When La₅Ru₃Al₂ (I2₁3, #199) (r2SCAN structure) is calculated with HSE06, the product of bulk resistivity and electron mean free path, ρ₀λ, for constant mean free path is 33.7 ×10⁻¹⁶ Ω m². When BaPd (Cmcm) (r2SCAN structure, axes a < c < b) is calculated with r2SCAN, the product of bulk resistivity and electron mean free path for current along a, with constant mean free path is 130 ×10⁻¹⁶ Ω m², the ρλ along the b axis at constant λ is 120 ×10⁻¹⁶ Ω m², the ρλ along the c axis at constant λ is 62.4 ×10⁻¹⁶ Ω m² and the ρλ product (constant mean free path, from the direction-averaged conductivity) is 93.5 ×10⁻¹⁶ Ω m². We ran PBEsol on VCoB₃ (Cmcm, #63) (r2SCAN structure, axes c < a < b) and found that its product of bulk resistivity and electron mean free path for current along a, with constant mean free path is 11.9 ×10⁻¹⁶ Ω m², its ρλ along the b axis at constant λ is 28.1 ×10⁻¹⁶ Ω m², its ρλ along the c axis at constant λ is 10.2 ×10⁻¹⁶ Ω m² and its ρλ product (constant mean free path, from the direction-averaged conductivity) is 13.8 ×10⁻¹⁶ Ω m². When delta-Pd₂Al₃ (P-3m1, #164) is calculated with PBEsol (remark: not checked against measurements), the product of bulk resistivity and electron mean free path for current along a, with constant mean free path is 12.6 ×10⁻¹⁶ Ω m², the ρλ along the c axis at constant λ is 18.5 ×10⁻¹⁶ Ω m² and the direction-averaged ρ₀λ product (constant mean free path approximation) is 14.1 ×10⁻¹⁶ Ω m². When BaSn (Cmcm, #63) (r2SCAN structure, axes c < a < b) is calculated with r2SCAN+SOC, the product of bulk resistivity and electron mean free path for current along a, with constant mean free path is 82.2 ×10⁻¹⁶ Ω m², the ρλ along the b axis at constant λ is 245 ×10⁻¹⁶ Ω m², the ρλ along the c axis at constant λ is 49.9 ×10⁻¹⁶ Ω m² and the ρλ product (constant mean free path, from the direction-averaged conductivity) is 82.7 ×10⁻¹⁶ Ω m². When SrHg₂ (P6/mmm, #191) (r2SCAN structure) is calculated with HSE06 (remark: the lattice has imaginary phonons at 295 K in one or more functionals), the product of bulk resistivity and electron mean free path for current along a, with constant mean free path is 16.7 ×10⁻¹⁶ Ω m², the ρλ along the c axis at constant λ is 17.0 ×10⁻¹⁶ Ω m² and the ρλ product (constant mean free path, from the direction-averaged conductivity) is 16.8 ×10⁻¹⁶ Ω m². When YAl (Pm-3m) (r2SCAN structure) is calculated with LAK, the product of bulk resistivity and electron mean free path, ρ₀λ, for constant mean free path is 25.3 ×10⁻¹⁶ Ω m². We ran LAK on Hf5CuSb3 (P63/mcm) (r2SCAN structure) and found that its product of bulk resistivity and electron mean free path for current along a, with constant mean free path is 33.1 ×10⁻¹⁶ Ω m², its ρλ along the c axis at constant λ is 13.3 ×10⁻¹⁶ Ω m² and its ρλ product (constant mean free path, from the direction-averaged conductivity) is 22.2 ×10⁻¹⁶ Ω m².